| Formula | Symmetry | Theory | Remark | Configurational energy (I-42d ordering taken as zero) [meV atom⁻¹] |
|---|---|---|---|---|
| ordered Ga₀.₅Al₀.₅Bi | Aem2, No. 39 | r2SCAN | doubtful: it includes the strain energy of another functional's geometry | -0.525 |
| CuAlS₂ | Cm, No. 8 | LDA | doubtful: it includes the strain energy of another functional's geometry | 110.7 |